## LuC3O6H3 (No. 160)
HSE06 results
calculated smallest direct gap: 5.809 eV

## Sr4SSe3 (No. 65)
TASK results
calculated smallest direct gap: 3.800 eV

## intermetallic La5YAu4Cd2 (No. 107)
r2SCAN results
volume: 27.3 Å³ per atom

## InYKCsCl6 (No. 146)
PBEsol results
volume: 33.1 Å³ per atom